Simulation summary

DFT (r2SCAN) predicts that TiMoN₂ [P6̄m2, #187] (P6̄m2 atomic arrangement with 12% mixed pairs) has an electronic density of states near the Fermi level (within about 0.4 eV) of 0.416 states/eV per atom.